Computed values

1. Ga$_{2}$O$_{3}$ with an amorphous structure, Ga atom (neighbours O at 1.89 and 1.92 Å; H at 1.58 Å; nearest metal Ga at 3.03 Å; 1.2 Å from the defect) with the most spin in its sphere at an O vacancy with one H 2.1 Å away (charge 0; as H on metal; the missing O was bonded to 2 Ga; the metals nearest to the vacant site are Ga at 1.2 Å, Ga at 2.2 Å, Ga at 3.2 Å, Ga at 3.5 Å and Ga at 3.5 Å): LAK on r2SCAN geometries (remark: a learned potential made the glass; this form is never the stable one in HSE06) s-channel spin population in the atom's projector augmented-wave sphere 0.081 electrons, p component of the local spin magnetization in the PAW sphere 0.147 electrons, d-projected spin population within the atomic PAW sphere 0.005 electrons
2. diamond cubic silicon, bismuth–vacancy pair (E center), charge -1, spin 1, about C3v symmetry, nucleus: Si with 4 Si at 2.36 to 2.37 Å, 3.92 Å from the atom with the most spin, mean of 6 alike: HSE06 (remark: the isotropic part lacks core polarization) ²⁹Si principal hyperfine coupling constant (smallest in magnitude) -7.85 MHz, ²⁹Si A-tensor principal component of second-largest magnitude -8.12 MHz, ²⁹Si A-tensor eigenvalue of greatest magnitude -13.9 MHz
3. alpha-quartz silicon dioxide [P3$_{2}$21], carbon on the silicon site paired with hafnium on the silicon site, charge +1, spin 1/2, about C1 symmetry, nucleus: Si with 4 O at 1.61 to 1.62 Å, 3.94 Å from the atom with the most spin: r2SCAN on HSE06 geometries (remark: the isotropic part lacks core polarization) isotropic hyperfine interaction with the ²⁹Si nucleus 1.64 MHz, anisotropic HF interaction constant b for ²⁹Si (defined by A∥ = a + 2b) -0.23 MHz
4. ZrSiO4 [I41/amd], N on O's site next to N on O's site, in its lowest form at each charge: r2SCAN (remark: not checked against measurements) P$_{min}$ (q = 0), lowest principal value of the elastic dipole tensor P$_{ij}$ (P > 0 for expansion) -4.8 eV, intermediate principal elastic dipole component, charge 0 (sign convention: positive = expansive) 4.9 eV, P$_{1}$ in the 0 charge state (elastic dipole principal values ordered P$_{1}$ ≥ P$_{2}$ ≥ P$_{3}$, positive for dilatation of the crystal) 9.6 eV
5. GaAs (gallium(III) arsenide) [F$\bar{4}$3m], Ni substituting for Ga at the As-core vacancy-type Frank partial dislocation, Burgers vector 1/3⟨111⟩, line along ⟨110⟩, fault plane (111), lowest core structure found, one defect per 16.0 Å of line: HSE06 on r2SCAN geometries (remark: not checked against measurements; includes the potential of a charged line, which depends on the cell) charge transition level ε(+1/0) at the dislocation core, relative to the bulk VBM 0.41 eV, charge transition level ε(0/-1) at the dislocation core, relative to the bulk VBM 0.63 eV, charge transition level ε(-1/-2) at the dislocation core, relative to the bulk VBM 0.90 eV
6. Si$_{0.5}$Ge$_{0.5}$(100) bearing OH at the Si end and H at the Ge end of each dimer, zigzagging along the dimer row, gain peak (mostly the O-H stretch of weakly hydrogen-bonded OH bonded to Si) in the infrared difference spectrum (after less before, reacting groups only, field normal to the surface, 20 cm-1 line width) of the step O-H* + SiMe3(NMe2) → O-SiMe3* + HNMe2, 1.2 nm² cell: r2SCAN+rVV10 (remark: not checked against measurements; one random arrangement of the alloy; the product may have lower forms) IR intensity gain per cell, expressed as a single line of equal peak height 32 km/mol
7. OH-terminated amorphous Ta$_{2}$O$_{5}$ (4.7 OH/nm²), reaction O-H* + Ti(OiPr)4 → O-Ti(OiPr)3* + iPrOH (first ligand exchange), 1.27 nm² cell: HSE06-D3(BJ)//r2SCAN+rVV10 (remark: r2SCAN+rVV10 missed its lab check on barriers; one patch of a glass that a learned potential made; the path ends above the lowest product, and the step's own rise may be far lower) max(E$_{j}$ − E$_{i}$) over all states i and later states j of the reaction path, including the desorbed state 1.15 eV
8. a-InGaZnO (In:Ga:Zn = 1:4:1), Ga atom (neighbours O at 1.78, 1.84 and 1.95 Å; nearest metal Zn at 2.56 Å; 1.5 Å from the defect) with the most spin in its sphere at an O vacancy with one H 3.7 Å away (charge 0; as H on metal; the missing O was bonded to 3 Ga; the metals nearest to the vacant site are Ga at 1.5 Å, Zn at 2.1 Å, Ga at 2.6 Å, Ga at 3.1 Å and In at 4.0 Å): r2SCAN (remark: a learned potential made the glass; this form is never the stable one in HSE06) s-channel spin population in the atom's projector augmented-wave sphere 0.064 electrons, p component of the local spin magnetization in the PAW sphere 0.097 electrons, d-projected spin population within the atomic PAW sphere 0.019 electrons
9. clean (001) surface of WO$_{3}$ in the monoclinic phase, band of the antisymmetric Mo-O stretch of O bonded to Mo and W (mixed with the W-O stretch of O bonded to Mo and W; one mode per cell) at the reacting site after the step MoO2Cl2 → MoO2Cl* + Cl*, 1.1 nm² cell: PBEsol (remark: such values missed their lab check in r2SCAN+rVV10; the product may have lower forms; less sure, as it couples to atoms that were held) harmonic wavenumber 780 1/cm
10. RuO$_{2}$ (ruthenium(IV) oxide) [P4$_{2}$/mnm], rutile-type structure, in tension along [001], other stresses relaxed: r2SCAN (remark: past the first instability in r2SCAN) deformation energy ΔE at 15% strain in tension 276.1 meV atom⁻¹, deformation energy ΔE at 17.5% strain in tension 358.0 meV atom⁻¹, deformation energy ΔE at 20% strain in tension 443.3 meV atom⁻¹, deformation energy ΔE at 21.2% strain in tension 486.1 meV atom⁻¹, deformation energy ΔE at 22.5% strain in tension 529.6 meV atom⁻¹, deformation energy ΔE at 23.8% strain in tension 571.5 meV atom⁻¹
11. N2H4 adsorbed on Mo(110) precovered with 1.1 PhMe per nm², 1.75 nm² cell: optB88-vdW//rev-vdW-DF2 (remark: the same calculation in rev-vdW-DF2 missed its lab check on clean surfaces) binding energy to the surface (negative if bound) -1.52 eV
12. a-Ga-Zn-O (cation ratio Ga:Zn = 1:1), Ga atom (with a share of the trapped electrons; neighbours O at 1.82 and 1.89 Å; nearest metal Ga at 2.43 Å; 1.2 Å from the defect) at an O vacancy (charge 0; the missing O was bonded to 2 Ga and 1 Zn; nearest metals Ga at 1.2 Å, Ga at 1.7 Å, Zn at 2.7 Å, Ga at 3.1 Å and Zn at 3.3 Å): HSE06 ΔSCF on r2SCAN geometries (remark: not checked against measurements; a learned potential made the glass) Ga 2p binding energy relative to the average for gallium in the defect-free film 0.16 eV
13. [Sb(H$_{3}$SiO$_{4}$)$_{2}$(OH)(H$_{2}$O)] (solvent: water), seesaw, singlet, ligand bound by 2 O, protonated at O ×6; ligand, in any protonation state: silicate: ωB97M-V/SMD//B3LYP-D4 with 12 explicit outer waters net intrinsic atomic orbital charge of the outer-sphere water molecules 0.21 e
14. (10$\bar{1}$0)-oriented AlN surface, otherwise free of adsorbates, reaction B(C2H5)3(g) + NH2* → NH(B(C2H5)2)* + C2H6(g) (exchange with a surface group; the two bonds swap partners) at a surface Al atom, a neighbouring N bears H, 1.23 nm² cell: HSE06-D3(BJ)//r2SCAN+rVV10 (remark: its k-points omit Γ, so the gap may be too wide) computed energy gap of the unreacted thin slab including surface states 3.99 eV, slab HOMO energy vs. vacuum before reaction -6.09 eV, slab ε$_{LUMO}$ referenced to the vacuum level (before reaction) -2.10 eV, computed electronic gap of the thin slab model with its surface states in the TS structure 3.77 eV, computed thin-slab band gap with surface states for the product surface after any gaseous product has desorbed 3.99 eV, slab HOMO energy vs. vacuum after reaction (any gas-phase product removed) -6.01 eV
15. a-Ga-Zn-O (cation ratio Ga:Zn = 2:1), O atom (bonded to 2 Ga and 1 Zn; 3.98 Å from the defect) at an O vacancy holding two H (charge 0; as two H on metals; the missing O was bonded to 2 Ga and 1 Zn; nearest metals Ga at 1.7 Å, Zn at 1.8 Å, Ga at 2.1 Å, Ga at 3.0 Å and Ga at 3.3 Å): HSE06 on r2SCAN geometries (remark: such values missed their lab check; a learned potential made the glass) oxygen-17 quadrupolar coupling C_Q 5.86 MHz
16. reaction Ni(CO)* → Ni* + CO* on Ni/Si-terminated NiSi(010) (axes b < a < c): RPBE//rev-vdW-DF2 (remark: the surface itself rearranges; no saddle was found on the path; the top lies below the separated reactants or products) top of the proposed energy profile, referenced to the adsorbed reactant 0.38 eV
17. rock-salt lead(II) selenide, chromium in an interstitial position: HSE06 (remark: a lower state may be missing; a charge may not be stable; this method missed its lab check on levels) ZPL of the conduction-band-to-defect transition (initial charge state +2) 0.51 eV, reorganisation energy λ for electron capture by a centre of charge +2 0.29 eV, mean phonon energy ħω for electron capture at q = +2 16 meV, lower bound on the HR factor for electron capture at charge +2 18.2, classical barrier height E$_{b}$ for radiationless electron capture at defect charge +2 0.04 eV
18. bixbyite yttria, hafnium on the yttrium site, charge 0, spin 1/2, on the Y site with 6 O at a mean 2.28 Å, about C1 symmetry, nucleus: Y with 6 O at 2.27 to 2.36 Å, 3.82 Å from the atom with the most spin: PBEsol on HSE06 geometries (remark: hardly checked against measurements for such a metal; the orbital term is left out, and may be large; the isotropic part lacks core polarization) ⁸⁹Y Fermi contact coupling a$_{iso}$ -35.5 MHz, Y-89 axial HFCC b (A∥ = a$_{iso}$ + 2b) -1.23 MHz
19. monoclinic zirconium dioxide [P2$_{1}$/c], platinum on the zirconium site, net spin 1 μB at charge -1 and 0 μB at charge -2, in a metastable form at charge -1: DD-r2SCAN (remark: one charge is never the lowest (negative U); such values missed their lab check) FWHM at 0 K of the luminescence from electron capture by a centre of charge -1 0.50 eV
20. cleavage of the Ge-H bond of Ge(SiH$_{3}$)$_{3}$-H (a cluster model of SiGe) by HF$_{2}$⁻ with NH$_{4}$⁺ in aqueous solution, 3 further explicit waters, etchant at 1 mol/L, its parts already together, direct path with no adduct: ωB97M-V/C-PCM//B3LYP-D4 (remark: this method missed its lab check; the change with temperature is unreliable; ωB97M-V's barriers for Ge and SiGe are far above those from measured etch rates) common logarithm of the transition-state theory (TST) rate per bond per second with 1 molar pre-associated etchant at 80 °C -9.7
21. gaseous Ge(hmds)2, name: bis(bis(trimethylsilyl)amido)germanium: binary-encounter-Bethe (BEB) theory on G0W0 levels//ωB97X-D3(BJ) (remark: not checked against measurements) total EI cross section (70 eV) 61.3 Å², total EI cross section (100 eV) 58.5 Å², total EI cross section (200 eV) 45.0 Å², total EI cross section (500 eV) 25.7 Å², total EI cross section (1000 eV) 15.4 Å²
22. an extra O atom in amorphous Ti42C17N41, mean over cells: r2SCAN on a learned potential's geometries (remark: an unconverged hop may be higher; a learned potential made the glass) mean elementary jump distance along the easiest system-spanning path 1.4 Å
23. Ge substituting for one Ti atom at a depth of 5.1 Å in Si/Ti-terminated TiSi(210), axes b < c < a: r2SCAN+rVV10 on rescaled rev-vdW-DF2 geometries (remark: the same calculation in rev-vdW-DF2 missed its lab check on pure metals) substitution energy of Ge for Ti relative to bulk Ge and bulk Ti 4.55 eV
24. MgZnSe2 [P-4m2], C on Mg's site, an ordered alloy: r2SCAN+rVV10 closest carbon–selenium distance, charge state -1 1.75 Å, off-centre displacement of the C atom at charge -1 2.91 Å